Calculated properties

formula	space group	case	theory	remark	result
formation of CH3O* and H* from CH3OH* on the Ir(211) slab with EtCp preadsorbed at a surface density of 1.6 nm⁻²	-	1.82 nm² cell	harmonic transition-state theory on r²SCAN+rVV10//rev-vdW-DF2	the same calculation in rev-vdW-DF2 missed its lab check on clean surfaces' barriers	log10 of the forward rate constant in s⁻¹ at 200 °C 9.9; log10 of the forward rate constant in s⁻¹ at 300 °C 10.4; log10 of the forward rate constant in s⁻¹ at 400 °C 10.8; log₁₀(k_−1/s⁻¹), reverse step, per site with θ = 1 for each reacting adsorbate, T = 300 °C 1.6
gaseous GeCl3(O2CH)	-	name: trichloro(formato)germane	CCSD(T)//ωB97X-D3(BJ)	not checked against measurements	vertical ionization energy 11.45 eV; adiabatic ionization energy (AIE) 10.65 eV; electron affinity (vertical) 0.28 eV; electron affinity E(optimized neutral) − E(optimized anion) 1.78 eV; anion VDE 3.61 eV
amorphous In-Ga-Zn oxide (In:Ga:Zn = 5:1:3)	-	Zn atom (bonded to 4 O; 3.63 Å from the defect) at interstitial H (charge -1; as H on metal; nearest metals In at 1.8 Å, In at 2.0 Å, Zn at 2.5 Å, Zn at 2.7 Å and In at 2.9 Å)	r2SCAN meta-GGA	not checked against measurements; a learned potential made the glass; usually not the lowest form at this charge; without the cell's charged background, about 0.2 eV higher per unit of positive charge; with the core hole its sign may differ	Zn 1s BE shift (initial state only) vs. mean Zn BE of the defect-free film 0.25 eV; defect-induced initial-state shift in the Zn 1s binding energy of the same atom 0.08 eV
hydroxylated monoclinic HfO2(-111) surface bearing 2.3 terminal OH and 2.3 bridging OH per nm²	-	reaction O-H* + GeBr4 → O-GeBr3* + HBr (first ligand exchange), 1.31 nm² cell	r²SCAN+rVV10	other bonds change too	d_Ge–O (newly formed bond, final state) 1.70 Å
AlN (P63mc) with Te on 6.25% of the N sites (3.0×10²¹ cm⁻³)	-	periodic array of neutral dopants, at the undoped r2SCAN lattice, no spin-orbit coupling	LAK on r²SCAN geometries	not checked against measurements; the structure may be peculiar to so small a cell	calculated mean energy of the second-lowest majority-spin in-gap impurity band relative to the VBM 0.82 eV; calculated E − E_V at the bottom of the second-lowest majority-spin in-gap impurity band 0.15 eV; calculated top of the second-lowest majority-spin impurity band in the band gap, measured from the valence-band maximum 1.36 eV; filling of the second-lowest spin-majority impurity band within the gap 100 %; localisation on Te of the next-to-lowest majority-spin impurity band in the gap 46 %; fraction of the second-lowest majority-spin in-gap impurity band localized on the neighbors of Te 12 %
one scandium atom replacing silicon 2.1 Å into CsCl-type RuSi from the (110) facet terminated by ruthenium and silicon	-	-	BEEF-vdW on rescaled rev-vdW-DF2 geometries	the same calculation in rev-vdW-DF2 missed its lab check on pure metals	formation energy of substitutional Sc on the Si site (referenced to the elemental solids) -0.69 eV; segregation energy ΔE_seg referenced to a like site 4.2 Å beneath the surface (negative values favour this site) 0.09 eV
hydroxylated alpha-phase Al2O3 (0001) with 15.3 × 10¹⁴ bridging OH groups per cm²	-	C atom (in a molecule with no bond to the surface; bonded to 3 H and C; one of 8 alike) of intact adsorbed Hf(NEt2)4, coverage 0.73 per nm²	r²SCAN+rVV10	-	C-H bond distance 1.09 Å; bonded C–C distance 1.53 Å; height along the surface normal, measured from the adsorbate-free slab's topmost heavy atom 3.1 Å
reaction chd* → cyclo[CH2CHCHCHCHCH]* + H* on Rh(111) precovered with 1.9 (Cp) per nm²	-	1.57 nm² cell, chd: 1,3-cyclohexadiene	optB88-vdW//rev-vdW-DF2	the same calculation in rev-vdW-DF2 missed its lab check on clean surfaces' barriers	intrinsic activation energy of the surface step, from the adsorbed reactant 0.44 eV
bare Pt(111)	-	O atom (bonded to C; O-C 1.14 Å; one of 3 alike) of intact adsorbed Mo(CO)6, coverage 0.94 per nm²	RPBE ΔSCF on r²SCAN+rVV10 geometries	its lab check passed, but had no case like this; at best metastable, as a reacted form is lower; a charge-transfer final state, so the main line may lie higher	BE(O 1s) relative to the Fermi edge with single-line experimental calibration 532.30 eV
one S atom on free-standing monolayer h-BN with a tetravacancy centred on a missing N (the N and its three neighbours) whose 6 edge atoms are O	-	at the transition state for passing through	RPBE-D3(0) on r²SCAN+rVV10 geometries	a lower path may be missing	total magnetic moment 2 μB
amorphous InGaZnO4	-	one Kr atom	PBE0-D3(BJ) on r²SCAN+rVV10 geometries	not checked against measurements; a learned potential made the glass; in some cells the energy may include a settling of the glass	incorporation energy at the lowest-energy site (relative to the isolated gas species, negative if bound, median of 5 supercells) 1.74 eV
V_Ga close to the coherent In0.5Ga0.5As/InP(001) heterointerface, In0.5Ga0.5As strained to InP	-	5.2 Å into the In0.5Ga0.5As from interface 1, at a site bonded to 4 As	HSE06 hybrid DFT	one site in one model; the defect moves or rebonds away from this site; not converged with the cell's size; this method missed its lab check	disproportionation energy U_eff for 2 D^q → D^(q+1) + D^(q−1), q = +2 -0.67 eV; disproportionation energy U_eff for 2 D^q → D^(q+1) + D^(q−1), q = +1 1.44 eV
H3PO4 attack on an Al(OH)2(H2O)-AsH2 cluster representing AlAs with Al–As bond rupture in aqueous medium	-	3 further explicit waters, etchant at 1 mol/L, a path on which the metal first binds the new group	r²SCAN-D4/SMD//B3LYP-D4	this method missed its lab check; includes the metal's uptake of water; the metal may hold too few waters	ΔG_RC relative to isolated reactants (T = 25 °C) -30.2 kJ/mol; ΔG_TS1 relative to the sum of the isolated reactants (Al–O bond making, T = 25 °C) 4.5 kJ/mol; ΔG(INT1) at 25 °C relative to separated reactants (scissile bond intact, incoming non-water ligand coordinated to the metal) -3.3 kJ/mol; G(TS2, 2 H transfers) − G(separated reactants) at 25 °C -6.8 kJ/mol; ΔG of the second intermediate vs. separated reactants (bond intact, new ligand other than H2O on the metal, 25 °C) -56.5 kJ/mol; Gibbs free energy change at 25 °C from the isolated reactants to the third transition state (transfer of hydrogen) -17.8 kJ/mol
gas-phase TeH⁺ production via e⁻ + TeH(NiPr2) → TeH⁺ + NiPr2 + 2e⁻	-	-	PBE0-D3(BJ)//ωB97X-D3(BJ)	not checked against measurements	thermochemical onset at 0 K 10.62 eV
interstitial Cl in amorphous In-Zn-O with an In/Zn atomic ratio of 5/1	-	mean over sites	HSE06 (relaxed in HSE06)	a learned potential made the glass; not checked against measurements; a lower hop is often missed; one hop doesn't show how mobile it is	minimum hopping barrier E_b of Cl in charge state -1 1.30 eV
CH3CHCCHCCHCH* → CH3CCCHCCHCH* + H* on Co/Si-terminated CoSi2(110)	-	-	RPBE//rev-vdW-DF2	-	intrinsic activation energy of the surface step, from the adsorbed reactant 1.36 eV
V2N	P-31m	iridium hopping between interstitial positions	r2SCAN meta-GGA	-	q_Bader(Ir) at the transition state -1.10 e; Ir magnetic moment at the saddle point 0 μB; transition-state relaxation volume 17.1 Å^3; shortest Ir–V separation in the transition-state geometry 2.13 Å; shortest Ir–N separation in the transition-state geometry 2.43 Å
InAl3As4	P-43m	K on Al's site, an ordered alloy	DD-RSH-CAM	-	nearest-neighbor K-As distance (charge state -2) 2.94 Å; off-centre displacement of the K atom at charge -2 0.78 Å
amorphous oxide with a metal composition of In:Ga:Zn = 1:1:4	-	O atom (bonded to 1 Ga and 3 Zn; 3.28 Å from the defect) at interstitial H (charge -1; as H on metal; nearest metals Zn at 1.7 Å, In at 2.0 Å, Zn at 2.8 Å, In at 3.3 Å and Zn at 3.4 Å)	r2SCAN meta-GGA	such values missed their lab check; a learned potential made the glass; usually not the lowest form at this charge	¹⁷O quadrupole coupling constant (C_Q) -2.66 MHz; asymmetry parameter of the nuclear quadrupole interaction 0.88
monoclinic Ga2O3	-	pair made of gallium-site lithium and gallium-site titanium, in its lowest form at each charge	r2SCAN meta-GGA	the supercell may bias an open shell's anisotropy; not checked against measurements	lowest principal value of the force dipole tensor at defect charge q = 0 (positive when it dilates the crystal) 0.3 eV; middle principal value of the elastic dipole tensor P_ij at q = 0 (positive = expands the crystal) 2.2 eV; elastic dipole tensor, max. principal value (q = 0, > 0 for expansion) 5.3 eV
clean (2×2)-reconstructed InP(111)A surface	-	reaction Ga(CH3)3(g) → Ga(CH3)2* + CH3* (dissociative adsorption; Ga(CH3)2 goes to the P atom and CH3 to the In atom) at two bonded surface atoms (bare In and bare P), 1.80 nm² cell	ωB97M-V//r²SCAN+rVV10	r2SCAN+rVV10 missed its lab check on barriers	ΔE‡ (from the adsorbed state) 0.18 eV; transition-state energy relative to the separated reactants -0.67 eV; activation energy for the back reaction 0.62 eV; ΔE‡_overall, largest rise from any state to a subsequent one 0.18 eV
fluorinated (-111) surface of monoclinic ZrO2 with 18.0 F atoms per nm²	-	reaction ZrI2* + F* + HI(g) → ZrI3* + HF(g) at a top Zr atom (originally bonded to 6 F; already out on the surface, 6.4 Å from its lattice site), in a rebuilt form of the surface, 1.33 nm² cell	ωB97M-V//r²SCAN+rVV10	not checked against measurements; a state may be metastable; the surface has many rebuilt forms, and lower ones may exist; the surface is metastable, as it has a lower form	reaction energy of ligand uptake 0.40 eV
amorphous Ga-Zn oxide (Ga:Zn = 5:1)	-	O atom (neighbours Ga at 1.88 Å (which has 5 O), Ga at 1.93 Å (4 O), Ga at 1.94 Å (4 O); 2.35 Å from the defect) at interstitial H (charge -1; as H on metal; nearest metals Ga at 1.7 Å, Ga at 1.9 Å, Ga at 2.7 Å, Ga at 3.3 Å and Ga at 3.4 Å)	LAK on r²SCAN geometries	such values missed their lab check; a learned potential made the glass; usually not the lowest form at this charge	¹⁷O quadrupole coupling constant (C_Q) 4.33 MHz; asymmetry parameter of the nuclear quadrupole interaction 0.31
amorphous Ga-Zn mixed oxide with a molar Ga-to-Zn ratio of 1:5	-	Zn atom (with a share of the trapped electrons; neighbours O at 1.92 and 2.05 Å; nearest metal Zn at 2.41 Å; 1.84 Å from the defect) at an O vacancy holding one H (charge -1; as H on metal; the missing O was bonded to 4 Zn; nearest metals Zn at 1.6 Å, Zn at 1.8 Å, Zn at 1.8 Å, Zn at 2.5 Å and Zn at 3.4 Å)	LAK ΔSCF on r²SCAN geometries	not checked against measurements; a learned potential made the glass; metals trap two of the electrons, and in HSE06 such forms are almost never as stable as charge +1; without the cell's charged background, about 0.2 eV higher per unit of positive charge	E_B(Zn 2p) − ⟨E_B(Zn 2p, defect-free film)⟩ 0.16 eV
monoclinic ZrO2	P21/c	pair made of zirconium-site germanium and zirconium-site hafnium, charge +1, spin 1/2, about C1 symmetry, nucleus: Zr with 7 O at 2.03 to 2.22 Å, 2.22 Å from the atom with the most spin	PBEsol on HSE06 geometries	-	quadrupolar coupling constant of ⁹¹Zr -36.5 MHz; spin density integrated over the atom's Voronoi cell -0.009 electrons
gas-phase dissociative electron attachment e⁻ + TeH(hmds) → Te(hmds)⁻ + H	-	hmds: bis(trimethylsilyl)amido	PBE0-D3(BJ)//ωB97X-D3(BJ)	not checked against measurements	thermochemical onset at 0 K 0.55 eV
hydroxylated (101) face of α-cristobalite SiO2 with 4.9 OH nm⁻² present as single silanols	-	band of the O-H stretch of hydrogen-bonded OH bonded to Si and Zr (one mode per cell) at the reacting site after the step O-SiMe3* + ZrCl4 → O-ZrCl3* + SiMe3Cl (earlier: SiMe3(NMe2) binds at O-H and loses NMe2 as HNMe2), 1.6 nm² cell	GGA-PBEsol	the product may have lower forms	mean bond length ⟨r⟩ of the stretching bonds 0.996 Å
ZnO:Y with compensating cation vacancies, layered hexagonal with the layers fixed flat, cation-site fractions 12.5% Y and 6.25% vacant	-	stress-free, one quasi-random Zn39Y6O48 cell	r²SCAN+rVV10	-	volume per cation 22.97 Å^3; ratio of the c to the a lattice parameter 1.290
H3PO4 attack on a Si(OSiH3)F2-OSiH3 cluster representing SiO2 with Si–O bond rupture in aqueous medium	-	no further explicit waters, etchant at 1 mol/L, associative path	ωB97M-V/SMD//B3LYP-D4	this method missed its lab check	ΔG‡(25 °C, largest rise from reactants or any earlier minimum) 62.8 kJ/mol; decadic logarithm of the Eyring–Polanyi rate per bond in s⁻¹ at 25 °C with etchant at 1 mol dm⁻³ 1.8; Eyring log(k_2/M⁻¹ s⁻¹) per bond at 25 °C and infinite dilution 1.8
an extra Ar atom in amorphous WN	-	in one cell, at the most stable site, with nearby atoms N 2.53, N 2.57, W 2.65, N 2.73, N 2.75, W 2.82, N 2.90, W 3.25 Å away, without zero-point energy	r2SCAN meta-GGA	not checked against measurements; a learned potential made the glass	dissolution energy at the most stable site per atom, from Ar gas 3.90 eV
rutile TiO2	P42/mnm	titanium-site nickel, charge +2, spin 1, about Cs symmetry, nucleus: O with 1 Ni at 1.87 Å and 2 Ti at 1.92 to 2.09 Å, 2.62 Å from the atom with the most spin	HSE06 hybrid DFT	a lower, rearranged state exists; the ground state is unsure	¹⁷O A-tensor eigenvalue of smallest magnitude -1.17 MHz; oxygen-17 hyperfine interaction tensor eigenvalue with the middle absolute value -5.61 MHz; oxygen-17 hyperfine interaction tensor eigenvalue farthest from zero -10.5 MHz; A_iso^core(¹⁷O) 3.25 MHz
gaseous SiCl3(StBu)	-	name: (tert-butanethiolato)trichlorosilane	G0W0@ωB97X-D3(BJ)//ωB97X-D3(BJ)	-	IE of occupied level 7, numbered from the top with degenerate levels merged 12.8 eV; IE of occupied level 8, numbered from the top with degenerate levels merged 12.8 eV; IE of occupied level 9, numbered from the top with degenerate levels merged 13.6 eV; IE of occupied level 10, numbered from the top with degenerate levels merged 13.6 eV; IE of occupied level 11, numbered from the top with degenerate levels merged 14.3 eV; IE of occupied level 12, numbered from the top with degenerate levels merged 14.7 eV